First-principles data

Task: estimate the DFT-r2SCAN result for tetragonal LaGa₃Al (100) (space group I4mm) (film thickness 4.5 Å).
Answer: WF 4.35 eV

Task: estimate the mBEEF result for a magnesium-on-scandium substitution in monoclinic ScO₂ (space group C2/m) (on 1 of 8 sublattice sites) (remark: doubtful: it includes the strain energy of another functional's geometry).
Answer: substitution energy 4.72 eV